Al1 Zn3 Zr2 in R-3m, (0001) surface by r²SCAN (remark: on the Zr side of (0001), C next to Zr, H to Al and Zr) -> r2SCAN energy of CH₄ fragments coadsorbed on neighboring sites -0.05 eV
B2 Cl1 La1 O4 in P-1 by r²SCAN -> Wulff shape elongation 1.26, flatness of the crystal's equilibrium form 2.03, proportion of the equilibrium particle surface occupied by the dominant facet type 50 %, weighted surface energy of the Wulff shape 0.48 J m⁻², formation energy of a 5 nm nanoparticle -2.898 eV atom⁻¹, particle sphericity from the Wulff construction 0.794
MgZr4N5 in I4/m by r2SCAN+rVV10 -> incompressibility 247 GPa
ordered AgIn₀.₅Ga₀.₅S₂ in I-4 by HSE06 -> mean atomic volume 23.3 Å³ per atom
Ba3 Li4 Si8 in C2/m by r2SCAN+rVV10 -> formation energy from the elements -0.40 eV atom⁻¹
ordered In₀.₅Ga₀.₅BO₃ in R-3 by HSE06 -> theoretical minimum vertical gap between the valence and conduction bands 5.61 eV
Ga7Ta8ReF48 in P1 by r²SCAN -> crystallographic density D_x 4.61 g/cm^3, crystal binding energy relative to isolated atoms 5.05 eV atom⁻¹
K3Au3Sb2 in R-3m by HSE06 -> theoretical minimum vertical gap between the valence and conduction bands 1.42 eV, theoretical fundamental gap including spin–orbit effects 1.10 eV